Li3BN2 (I4/mmm) by DFT-r2SCAN -> electronic permittivity 3.74
tetragonal GeSi2O6 (P42/mnm) by DFT-r2SCAN -> electronic permittivity 3.49, lowest optical vibration at Γ 197 cm⁻¹, highest vibration at Γ, with the longitudinal shift 975 cm⁻¹, mean frequency of the polar vibrations 437 cm⁻¹
PbF2 (P-62m) by DFT-r2SCAN -> electronic permittivity 3.61, lowest optical vibration -63 cm⁻¹, highest vibration at Γ, with the longitudinal shift 366 cm⁻¹; vs experimental value: PbF2 (fluorite, Fm-3m): electronic permittivity = 2.9 (approximate value)
rhombohedral Ba2PdTe (R-3m) by DFT-r2SCAN -> electronic permittivity 8.48
BaTaVO6 (Pc) by DFT-r2SCAN -> electronic permittivity 4.89, lowest optical vibration at Γ 56 cm⁻¹, highest vibration at Γ, with the longitudinal shift 953 cm⁻¹, mean frequency of the polar vibrations 105 cm⁻¹
KNa3Cl4 (Pm-3m) by DFT-r2SCAN -> electronic permittivity 2.36, lowest optical vibration 66 cm⁻¹, highest vibration at Γ, with the longitudinal shift 267 cm⁻¹, frequency of Na in step with its own copies 121 cm⁻¹
cubic CaMgOsH6 (F-43m) by DFT-r2SCAN -> electronic permittivity 4.56, lowest optical vibration at Γ 141 cm⁻¹, highest vibration at Γ, with the longitudinal shift 2044 cm⁻¹, mean frequency of the polar vibrations 146 cm⁻¹
tetragonal ZrO(ClO2)2 (P4bm) by DFT-r2SCAN -> electronic permittivity 3.09
elpasolite Cs2NaYF6 (Fm-3m) by DFT-HSE06 -> electronic permittivity 2.14, lowest optical vibration at Γ 65 cm⁻¹, highest vibration at Γ, with the longitudinal shift 463 cm⁻¹
rhombohedral Na3IrF6 (R-3) by DFT-r2SCAN -> electronic permittivity 2.15
rock-salt LiCl (Fm-3m) by DFT-r2SCAN -> electronic permittivity 2.85; vs experimental value: electronic permittivity = 2.75 (NaCl structure, 290 K)
half-Heusler TiIrSb by DFT-r2SCAN -> electronic permittivity 16.21, lowest optical vibration at Γ 192 cm⁻¹, highest vibration at Γ, with the longitudinal shift 264 cm⁻¹, mean frequency of the polar vibrations 206 cm⁻¹
orthorhombic Mg2SiTe4 (Pnma) by DFT-r2SCAN -> electronic permittivity 7.35, lowest optical vibration at Γ 31 cm⁻¹, highest vibration at Γ, with the longitudinal shift 389 cm⁻¹
orthorhombic Ca2MgP2 (Pnma) by DFT-r2SCAN -> electronic permittivity 7.22
layered LiCoO2 (R-3m) by r2SCAN+U -> electronic permittivity 5.29, lowest optical vibration 248 cm⁻¹, highest vibration at Γ, with the longitudinal shift 712 cm⁻¹, frequency of Li in step with its own copies 346 cm⁻¹
orthorhombic CsCdScSe3 (Cmcm) by DFT-r2SCAN -> electronic permittivity 5.61, lowest optical vibration at Γ 38 cm⁻¹, highest vibration at Γ, with the longitudinal shift 261 cm⁻¹, mean frequency of the polar vibrations 74 cm⁻¹